{"formula": "BaIr2BAs", "sg": "I4mm, No. 107", "case": "+5.4% shear strain between [110] and [001]", "xc": "HSE06", "calculated VBM–CBM gap [eV]": 0.00}
{"formula": "Mg3Y2CuAu", "sg": "C2, No. 5", "case": "C2 order", "xc": "HSE06", "calculated VBM–CBM gap [eV]": 0.00}
{"formula": "spinel ZnGa2O4", "sg": "Fd-3m, No. 227", "case": "+1% biaxial strain in the (001) plane", "xc": "r2SCAN", "calculated VBM–CBM gap [eV]": 3.11}
{"formula": "Nb2MoSe4Te2", "sg": "P3m1", "case": "-1% uniaxial strain along [1-100]", "xc": "rev-vdW-DF2", "calculated VBM–CBM gap [eV]": 0.00}
{"formula": "La6MoO12", "sg": "R-3, No. 148", "xc": "B1WC", "calculated VBM–CBM gap [eV]": 3.91}
{"formula": "Pb5Se4Te", "sg": "R3m, No. 160", "xc": "MN12-SX", "calculated VBM–CBM gap [eV]": 1.44}
{"formula": "La2GaAl2Pb", "sg": "P-6m2, No. 187", "xc": "r2SCAN", "calculated VBM–CBM gap [eV]": 0.00}
{"formula": "LaB2C", "sg": "R-3m", "xc": "HSE06", "calculated VBM–CBM gap [eV]": 0.00}
{"formula": "MnPd4CuGa2", "sg": "P4/mmm, No. 123", "case": "at 1.5 GPa", "xc": "PBEsol+DMFT", "calculated VBM–CBM gap [eV]": 0.00}
{"formula": "CdS", "sg": "P63mc, No. 186", "experimental value": "CdS (sphalerite, F-43m): band gap = 2.4 eV", "xc": "HSE06", "calculated VBM–CBM gap [eV]": 2.12}
{"formula": "Ti5Al2C3", "sg": "R-3m", "case": "-2% biaxial strain in the (11-20) plane", "xc": "HSE12", "calculated VBM–CBM gap [eV]": 0.00}
{"formula": "Mg2Zn3S2Te3", "sg": "R3m, No. 160", "xc": "r2SCAN", "calculated VBM–CBM gap [eV]": 1.12}